When the point defect v_As^{0} (site 2 of 4) in In6NPAs4 [Pm] (supercell size: 24 atoms, reference: pure elements) is calculated with r2SCAN, the formation energy is 2.38 eV.
When a neutral O interstitial in Ag10In3SnSb2 [Pm] (32-atom cell, from the pure elements) is calculated with OFR2 (remark: doubtful: it includes the strain energy of another functional's geometry), the formation energy is -1.24 eV.
We ran PBEsol on a neutral Al vacancy (site 2 of 4) in Ga2Al4P3As3 [Pm] (24-atom cell, from the pure elements) and found that its formation energy is 3.90 eV.
When the point defect v_S^{0} (site 1 of 3) in TiPt2S3Se3 [Cm] (supercell size: 27 atoms, reference: pure elements) is calculated with HSE06+D3(BJ) (remark: doubtful: it includes the strain energy of another functional's geometry), the formation energy is 2.30 eV.